First-principles data

According to HSE06@PBE, In2Al2BAs5 (Cm) has a theoretical bandgap energy of 1.05 eV.